Computed values

| Formula | Symmetry | System | Theory | Remark | Result |
|---|---|---|---|---|---|
| two-atom system of uncharged Cl and Tl in free space | - | lowest state found, impact parameter b = 0, vs. E$_{cm}$ | scalar-relativistic ωB97M-V | not checked against measurements | r$_{min}$(E = 300 eV) 0.858 Å; r$_{min}$(E = 1000 eV) 0.620 Å; r$_{min}$(E = 3000 eV) 0.4332 Å |
| the (30-34) twin boundary in WC-type WC | - | - | LAK + Landauer transport | the same calculation in r2SCAN missed its lab check on pure metals' clean boundaries; a lower structure may exist | specific resistance (resistance × area) 8.11 fΩ m²; mean electron reflection probability 62.9 %; Landauer conductance per unit area 0.07755 ×10¹⁵ S/m² |
| monoclinic HfO2 | P21/c | Na on Hf's site, in its lowest form at each charge | r2SCAN | not checked against measurements | relaxation volume (charge state -3, electron reservoir at the VBM) 9.9 Å³; relaxation volume for q = -3, E$_F$ at the CBM 7.3 Å³; linear strain dependence of the formation energy under in-plane biaxial tension on (001), defect charge -3, Fermi level pinned at the valence band edge -224 meV/%; linear coefficient of E$_f$(ε) for uniaxial stress in the [100] direction, ε > 0 in tension, charge state -3, ε$_F$ at the VBM -166 meV/% |
| dissociative electron capture by gaseous SiH$_2$(C$_2$H$_4$) to give SiH(C$_2$H$_4$)⁻ and atomic hydrogen | - | - | B2GP-PLYP-D3(BJ)//ωB97X-D3(BJ) | not checked against measurements | thermodynamic threshold energy at 0 K 2.22 eV |
| the reaction CH3NCH* → CH3NC* + H* on Al-terminated γ-TiAl(110) | - | - | rev-vdW-DF2 | - | C-H bond length in the transition state (breaking bond) 1.59 Å; transition-state imaginary-mode wavenumber with immobile slab atoms, sign dropped 811 1/cm; net QTAIM charge on the adsorbate in the transition state -2.28 e; zero-point energy correction to the forward activation energy -0.12 eV |
| zinc blende Ga$_{0.75}$Sc$_{0.25}$N doped with 8.33% Y on the cation sites | - | 0 GPa, Ga$_{32}$Sc$_{12}$Y$_4$N$_{48}$ quasirandom supercell, single configuration | PBEsol | the same calculation in HSE06 missed its lab check | calculated bandgap (counting any defect levels) 2.17 eV |
| (001)Ge/SiO$_2$ structure | - | Si atom (bonded to 4 O at 1.59 to 1.63 Å; 5.7 Å into the amorphous SiO2 from the interface) in a stack | r2SCAN ΔSCF on HSE06 geometries | atoms' shifts narrowly missed their lab check; one small model of the interface; the frozen core made Si's shifts 12% too large in test molecules | silicon 2p binding energy minus its average over the interior of the amorphous SiO$_2$ layer -0.15 eV |
| lone Mo adatom on a single pseudomorphic Mo layer supported on W(110) | - | - | r2SCAN+rVV10 | this method missed its lab check on metal adatoms; the added element's arrangement is assumed | E$_{ads}$ (vs. isolated atom, negative = bound) -4.821 eV |
| a-HfO$_2$/a-InGa$_3$Zn$_2$O$_8$ interface with a nearby oxygen vacancy | - | 2.6 Å into the amorphous InGa3Zn2O8 from interface 2, total charge 0, reaction: the O vacancy + H2 → 2 H on its cations | r2SCAN | one path at one site in one model; the H2 is bound to the site; not checked against measurements | energy of the reaction-path starting point relative to the neutral site and H$_2$ at infinite separation 0.99 eV; transition-state energy relative to the isolated neutral site and gas-phase H$_2$ 1.37 eV; ΔE$_{FS}$ vs. neutral site + H$_2$(g) 0.20 eV |
| H$_2$O$_2$ + Si(SiH$_3$)$_3$(OSiH$_3$) → H$_2$O + Si(SiH$_3$)$_2$(OSiH$_3$)$_2$ (in water) | - | undissociated solutes at 1 mol L⁻¹ in pure water, no explicit solvent molecules | r2SCAN-D4/SMD//B3LYP-D4 | checked against only a few measurements | reaction Gibbs energy Δ$_r$G at 25 °C -503.5 kJ mol⁻¹ |
| SiCl$_2$I$_2$ adsorbed on NiSi(111) exposing both Ni and Si atoms | - | - | detailed balance with unit sticking on rev-vdW-DF2 | this method missed its lab check on binding energies | log10 k$_{des}$ (s⁻¹) at 200 °C 10.7; log10 k$_{des}$ (s⁻¹) at 300 °C 11.7; log10 k$_{des}$ (s⁻¹) at 400 °C 12.5 |
| amorphous In-Ga-Zn-O (In:Ga:Zn = 5:1:6) | - | O atom (bonded to 1 In, 1 Ga and 2 Zn; 2.95 Å from the defect) at interstitial H (charge +1; as a hydroxyl; nearest metals Zn at 2.5 Å, Zn at 2.6 Å, In at 2.7 Å, In at 3.0 Å and Zn at 3.3 Å) | r2SCAN | not checked against measurements; a learned potential made the glass; without the cell's charged background, about 0.2 eV higher per unit of positive charge; with the core hole its sign may differ | initial-state O 1s core-level binding energy shift relative to the O average in the defect-free film 0.18 eV; initial-state O 1s core-level binding energy shift relative to the same atom in the defect-free structure -0.01 eV |